{"compound": "Ga4AlAsP4", "space_group": "R3m, No. 160", "method": "HSEsol", "computed E_g^dir [eV]": 2.155}
{"compound": "magnetite (iron(II,III) oxide)", "system": "at 15 GPa", "method": "DFT (PBEsol)", "remark": "doubtful: the run may have ended in a false, metastable or unconverged electronic or spin state", "wavenumber of the lowest-lying optical phonon at the Brillouin zone centre (negative if imaginary) [1/cm]": 166.4}
{"compound": "L12 Pt3Ag", "space_group": "Pm-3m", "system": "+2.4% biaxial strain in the (001) plane", "method": "PBEsol+SOC", "D(E) averaged from about 0.2 eV below to about 0.2 eV above E_F [states/eV per atom]": 1.010, "average electron speed at the Fermi level [10⁵ m/s]": 3.473}
{"compound": "ordered In0.5Al0.5N", "space_group": "P3m1, No. 156", "system": "at 2.5 GPa", "observed": "In0.5Al0.5N (alloy, wurtzite, P63mc): optical gap = 2.56 eV (film, sputtered on sapphire, degenerate n-type 10^20-10^21 cm-3, Burstein-Moss shifted)", "method": "ωB97X", "computed E_g^dir [eV]": 7.056}